Simulation summary

Mn4Si3Ge (space group R3, #146)
functional: HSE06
remark: doubtful: it includes the strain energy of another functional's geometry
energy of mixing ΔE_mix (reference states: MnSi and MnGe, both in space group P213): 31.32 meV/atom